MnPd₁₀ (C2/m, #12) / r2SCAN+rVV10 / N(E) within ~0.4 eV of EF 1.110 states/eV per atom / spin polarisation in the vicinity of the Fermi level -21.30 % / highest spin magnetic moment among all atomic sites 4.258 Bohr magnetons
Ca₂Pd₉Zr (P4/mmm, #123), V_Pd⁰ (site 3 of 4), 24 atoms/cell / r2SCAN meta-GGA (remark: doubtful: the cell, or its vacuum, may be too small for this result) / average displacement of first-nearest-neighbor atoms away from the defect site 0.009 Å / max. displacement of host atoms 0.034 Å